First-principles data

Task: estimate the rev-vdW-DF2 result for SiI3CH3 adsorbed on the Si/Ti-terminated Ti5Si3(0001) surface (remark: the program warned about an electronic state; some starts fell apart, so it may be short-lived).
Answer: smallest bond length between I of the adsorbate and Ti of the surface 2.90 angstrom, intra-adsorbate C–H bond length 1.10 angstrom, intra-adsorbate C–Si bond length 1.88 angstrom and max. Si-I bond length (adsorbate) 2.53 angstrom